Simulation summary

[HSE06] BN (F-43m), Nb on B's site, with the pure elements as reservoirs (remark: a hybrid suits this metal reservoir poorly; not checked against measurements): ΔHf (EF = E_VBM + Eg/2) = 9.96 eV, stable charge state q at midgap EF = 1 e, charge-state +2 formation energy (EF at the VB maximum) = 5.26 eV, charge-state +1 formation energy (EF at the VB maximum) = 7.07 eV, charge-state 0 formation energy (EF at the VB maximum) = 10.44 eV
[HSE06 on r2SCAN geometries] In-Ga-Zn oxide (amorphous, 2:1:1 metal atomic ratio), O atom (bonded to 3 In and 1 Ga; 2.48 Å from the defect) at interstitial H (charge -1; as H on metal; nearest metals In at 1.8 Å, Ga at 1.9 Å, Ga at 2.7 Å, Ga at 3.2 Å and In at 3.2 Å) (remark: such values missed their lab check; a learned potential made the glass; the structure isn't a minimum in HSE06; usually not the lowest form at this charge; includes a lasting rearrangement of the glass): ¹⁷O C_Q = 3.66 MHz
[PBE0-D3(BJ)/SMD//B3LYP-D4] the aqueous cleavage of the Sn-O bond of Sn(OH)3-OSn(OH)3 (a cluster model of SnO2) by HF2⁻, 6 further explicit waters, etchant at 1 mol/L, a path on which the metal first binds the new group (remark: this method missed its lab check; includes the metal's uptake of water; the metal may hold too few waters; forms with a further bridge, which can be much lower, were left out): Gibbs free energy at 25 °C of the 3rd intermediate (bond uncleaved, newly coordinated non-aqua ligand on the metal) minus that of the isolated reactants = -89.5 kJ mol⁻¹, relative free energy of the product complex (PC) at 25 °C, with the sum of the isolated reactants set to zero = -126.0 kJ mol⁻¹
[HSE06] near-interface C_Si defect in SiO2/4H-SiC(1-100), site in the amorphous SiO2 film, 0.3 Å off interface 1, bonds to 1 carbon and 3 oxygen (remark: one site in one model): net spin moment of the cell at charge +1 = 1 μ_B, shortest bond distance from the C atom, to a neighbouring O, charge state +1 = 1.271 Å, IAO charge of the C atom, charge state +1 = 0.80 e, maximum on-site spin moment from Hirshfeld partitioning, on C, charge state +1 = 0.55 μ_B
[PBEsol] substitutional P (for Ni) at the NiAl/wurtzite-AlN (110)/(000-1) coincidence interface, AlN N-terminated, 0.93 nm² of interface per solute atom, surface cell ratio 8:11, relative rotation 12.4°, residual AlN strain 3.7% / -2.7% (remark: the same calculation in r2SCAN missed its lab check; an idealized interface, with no sites tried inside the AlN; the conductor would break within itself first): Rice-Wang change in work of separation per solute atom, solute on the NiAl fracture surface (negative if embrittling) = -0.79 eV
[r2SCAN+rVV10] Ga2O3 (amorphous), one Ne atom (remark: not checked against measurements; a learned potential made the glass): solution energy E_sol at the lowest-energy site (gas-phase reference, negative = bound, median over 5 simulation cells) = 0.11 eV, ΔE_sol with ZPE (most stable site, relative to the free gas, < 0 if bound, median of 5 cells) = 0.14 eV
[HSE06] ordered Hf0.5Zr0.5O2 (Pc), yttrium substituting for hafnium (YHf), ferroelectric orthorhombic phase with alternating (001) planes of Hf and Zr, q = 0, S = 1/2, near-C1 symmetry (remark: a lower, rearranged state exists; the defect's images may have set the spin's place): total net spin on hafnium atoms = -0.03 electrons, total net spin on oxygen atoms = 1.04 electrons, total net spin on yttrium atoms = 0.00 electrons, total net spin on zirconium atoms = -0.01 electrons
[rev-vdW-DF2] CH2CH2I adsorbed on the MeCp-precovered Ru(0001) surface (1.9 MeCp/nm²), surface cell area 1.59 nm² (remark: an adsorbed state may be short-lived): net adsorbate charge (Bader partitioning of the electron density) = -0.24 e, Δφ on adsorption = -0.17 eV, ω_max of the adsorbate (harmonic) = 3001 cm-1
[rev-vdW-DF2] CH3CH2I* → CH3CHI* + H* on Rh(111) precovered with 3.0 CH2CHCH2/nm², surface cell area 1.01 nm² (remark: this method missed its lab check on clean surfaces' barriers; the barrier may be too high, as the path starts above the reactants' lowest state; any barrier to entering the layer is left out): transition-state energy relative to the gas-phase reactant = 0.00 eV
[PBEsol] bare Mo(110), band of the skeletal bend at C bonded to two C, Mo and N (mixed with the Mo-C stretch of C bonded to two C, Mo and N; the highest in wavenumber of 3 such; one mode per cell) at the reacting site after the step aniline → NHPh* + H* (aniline dissociates at a bond to H), 1.1 nm² cell (remark: not checked against measurements; the product may have lower forms): IIR per cell (E ⊥ surface) = 0.2 km/mol
[HSE06 ΔSCF on r2SCAN geometries] monoclinic zirconium dioxide (P21/c), scandium substituting for zirconium next to a vacant oxygen site (ScZr–VO), charge -1, on the O site with 4 Zr at 2.15 to 2.27 Å, atom: Zr with 6 O at 2.07 to 2.23 Å, 2.2 Å from the defect (remark: such values missed their lab check, which had only other elements): ΔBE(Zr 3d) vs. defect-free bulk = -1.33 eV
[r²SCAN] hexagonal tungsten carbide (P-6m2), yttrium diffusing by the vacancy mechanism, substituting for W, as a complex with a vacant W site (remark: not checked against measurements; may not be converged with the cell's size): solute–vacancy binding enthalpy at 0 K (positive when the pair is bound) = 1.48 eV
[r²SCAN] indium gallium oxide (amorphous, 2 In per 1 Ga), O atom (bonded to 1 In and 2 Ga; 3.30 Å from the defect) at an O vacancy (charge 0; the missing O was bonded to 2 In and 1 Ga; nearest metals Ga at 1.6 Å, In at 1.9 Å, In at 2.6 Å, Ga at 3.1 Å and In at 3.6 Å) (remark: such values missed their lab check; a learned potential made the glass): ¹⁷O C_Q = 4.98 MHz, electric field gradient asymmetry parameter = 0.67
[r²SCAN] indium gallium oxide (amorphous, 1 In per 2 Ga), O atom (bonded to 3 In and 1 Ga at 1.86 to 2.39 Å), quenched structure 4, no defects (remark: such values missed their lab check; a learned potential made the glass): ¹⁷O C_Q = 2.99 MHz, electric field gradient asymmetry parameter = 0.74
[DD-RSH-CAM] orthorhombic ordered Mg0.5Zn0.5O (Pmc21), cerium substituting for zinc (CeZn), ordered alloy: minimum Ce–O interatomic distance in charge state +2 = 2.08 Å, cerium displacement from the lattice site in the +2 charge state = 0.13 Å, minimum Ce–O interatomic distance in charge state +1 = 2.21 Å, cerium displacement from the lattice site in the +1 charge state = 0.07 Å
[HSE06 at r2SCAN's lattice] zinc-blende GaAs (F-43m), Zn on Ga's site next to interstitial Li, charge 0, C2v symmetry, local vibrational mode: the highest of 3: ω_harm (64-site cell, 1 k-point) = 419 cm-1
[optB88-vdW//rev-vdW-DF2] the reaction Rh(CH2CHCH2)(CO)2* → Rh(CH2CHCH2)(CO)* + CO* on Si-terminated MnP-type RhSi(011) (axes b < a < c) precovered with 12.6 H per nm², 1.58 nm² cell (remark: the same calculation in rev-vdW-DF2 missed its lab check on clean surfaces' barriers; the surface itself rearranges; the layer rearranges into a higher form than its reference, and a lower one may exist; no saddle was found on the path): highest energy on the proposed pathway, relative to the vapor-phase reactant = -0.48 eV
[G0W0@r2SCAN + r2SCAN relaxation energies] rhombohedral LaAlO3 (R-3c), Si on O's site (remark: r2SCAN misplaces the host's 4f levels; a charge may not be stable; the host's gap may be too narrow; not converged with the cell's size; not checked against measurements): transition level ε(3+/2+) measured from the VBM = 3.50 eV, transition level ε(0/-) measured from the VBM = 4.46 eV
[HSE06-D3(BJ)//r2SCAN+rVV10] Ge(111):H with one H per top Ge, etch step Br2(g) → Br (on a further Ge) + Br (on the site's own Ge), with the surface's Ge-Ge and Ge-Ge (the named bond) parted (the first reaction of Br2 near the Ge-Ge back bond of (*Ge)2GeBr2; once the site has reacted with 1 HBr), 1.25 nm² surface cell (remark: not checked against measurements): pre-reaction adsorption energy, negative for a bound state = -0.51 eV, reaction energy relative to the separated reactants = -0.05 eV
[HISS] As on Ga's site with added H near the interface of Al2O3 on As-terminated In0.5Ga0.5As(001), 5.5 Å into the In0.5Ga0.5As from interface 1, the upper As-terminated (001) face of In0.5Ga0.5As against Al2O3 (remark: one site in one model; shallow levels aren't counted; the passivant doesn't stay bonded at the defect): stable charge state q at EF = EV (In0.5Ga0.5As) = 1 e, stable defect charge state at EF = EC of In0.5Ga0.5As = -1 e
[B3LYP-D4/C-PCM] the first transition state in the aqueous cleavage of the Si-C bond of Si(OH)2F-CH3 (a cluster model of a low-k organosilicate) by OH⁻ with N(CH3)4⁺, 3 further explicit waters, etchant at 1 mol/L, its parts already together, associative path; at this point: Si-O forms: interatomic distance r(Si-C) for the bond to the departing group = 1.857 Å, imaginary frequency magnitude = 127 cm-1, Si···O distance for the bond being formed = 2.438 Å, forming bond–leaving group bond angle = 84 °
[TASK] Si vacancy near the interface of ZrO2/SiO2 on Si (001), 7.2 Å into the silicon beneath its SiO2-covered top (001) surface (interface 1), position bonded to 4 Si (remark: one site in one model; a nearby site is lower; a lower state of another sort isn't counted; the defect moves or rebonds away from this site; not converged with the cell's size; the same calculation in HSE06 missed its lab check): spacing of the (q/q−1) and (q+1/q) charge transition levels, U_eff = ε(q/q−1) − ε(q+1/q), at q = -1 = 0.44 eV
[ωB97M-V/C-PCM//B3LYP-D4 with no outer waters] [Mn(H2O)6]^3+ + C2O4^2- = [Mn(C2O4)(H2O)4]^+ + 2 H2O (aqueous), ligand, in any protonation state: oxalate (remark: the same calculation in ωB97M-V/SMD missed its lab check): log10 of the stability constant at 25 °C = 48.1
[rev-vdW-DF2] bare W(110), ordered monolayer of the thiol C8H18S (R-SH → RS* + ½ H2, R = octyl) (remark: this kind of calculation missed its lab check): most stable coverage by energy per molecule (among 3.54, 4.04 and 4.72) = 3.54 molecules/nm²
[DD-r2SCAN] α-aluminum oxide, interstitial platinum atom (Pt_i), spin magnetic moments of 0 and 1 μB in charge states 0 and -1, respectively, metastable in charge state 0 (remark: one charge is never the lowest (negative U); from an extrapolated curve; such values missed their lab check): energy released on relaxing charge state -1 from the equilibrium geometry of charge state 0 to its own = 2.65 eV
[RPBE//r2SCAN+rVV10] initially bare Si0.5Ge0.5(100), with buckled dimers (p(2×2)), after adsorbing 3.3 Cl per nm², reaction HCl(g) → Cl(surface) + 1/2 H2(g), 1.23 nm² cell (remark: r2SCAN+rVV10 missed its lab check on metals; one random arrangement of the alloy): cumulative average reaction energy up to this coverage, starting from zero = -1.26 eV
[r²SCAN] HfC (Fm-3m), in shear on (001) along [110], other stresses relaxed: length of the most stretched Hf–C bond at 0% shear strain = 2.320 Å, length of the most stretched Hf–C bond at 1.4% shear strain = 2.321 Å, length of the most stretched Hf–C bond at 3.5% shear strain = 2.322 Å, length of the most stretched Hf–C bond at 7% shear strain = 2.329 Å, length of the most stretched Hf–C bond at 10.5% shear strain = 2.340 Å, length of the most stretched Hf–C bond at 14% shear strain = 2.356 Å
[r²SCAN] cubic niobium metal (Im-3m), B–vacancy complex, nearest neighbors of B: 11 Nb: Bader charge on B = -1.24 e, QTAIM atomic basin volume of B = 15.4 Å^3
[r²SCAN] substitutional carbon (C_O) near the interface in an amorphous Al2O3-on-InGa3Zn2O8 stack, both layers amorphous, 1.0 Å into the a-InGa3Zn2O8 from interface 1 (remark: one site in one model; one charge is only metastable; the glass itself may hold the carrier; includes a wider rearrangement of the stack; an unsure charge correction; the same calculation in HSE06 missed its lab check): ε(+6/0) − E_VBM, a-InGa3Zn2O8 = 2.02 eV
[r2SCAN+rVV10] (0001) slab of GaN in the wurtzite structure between the SrO faces of shorted SrVO3(001) electrodes, 8 cation planes thick, cubic perovskite SrVO3 strained to fit the film, abrupt single-domain model, at the interface that the polarization points toward (remark: not checked against measurements; an electrode reconstructed): density of atomic contacts across the interface between film-side Ga and electrode-side O = 6.8 per nm², shortest contact distance between film Ga and electrode O atoms = 1.89 Å, average Ga(film)–O(electrode) bond length = 1.90 Å, density of atomic contacts across the interface between film-side Ga and electrode-side Sr = 20.5 per nm², shortest contact distance between film Ga and electrode Sr atoms = 2.87 Å, average Ga(film)–Sr(electrode) bond length = 3.37 Å
[rev-vdW-DF2] reaction Pt(CH3)2(CO)2* → Pt(CH3)(CO)2* + CH3* on Si-terminated PtSi(011) (axes b < a < c) precovered with 15.8 Si per nm², surface cell area 1.58 nm² (remark: this method missed its lab check on clean surfaces' barriers; the barrier may be too high, as the path starts above the reactants' lowest state; the surface itself rearranges; the search may have missed a lower arrangement of the layer): transition-state energy relative to the gas-phase reactant = -0.45 eV, coverage-induced shift of the transition-state energy from its clean-surface value, both relative to the gas phase = 0.61 eV
[DD-PBE0 on HSE06 geometries] monoclinic hafnia (P21/c), niobium substituting for hafnium (NbHf), charge 0, spin 1/2, about C1 symmetry, nucleus: Hf with 7 O at 2.04 to 2.24 Å, 3.41 Å from the atom with the most spin: Voronoi atomic spin population ρ = 0.006 electrons